Simulation summary

| Formula | Case | Functional | Remark | Smallest-magnitude principal value of the ⁶⁹Ga hyperfine tensor [MHz] | Middle principal value of A(⁶⁹Ga) by magnitude [MHz] | Gallium-69 hyperfine parameter along the principal axis of strongest coupling [MHz] |
|---|---|---|---|---|---|---|
| GaN (gallium mononitride) | v_Ga–v_N center, charge +2, spin 1, about Cs symmetry, nucleus: Ga with 4 N at 1.92 to 1.95 Å, 1.92 Å from the atom with the most spin, mean of 2 alike | DFT-HSE06 | the isotropic part lacks core polarization | -52.2 | -53.1 | -54.2 |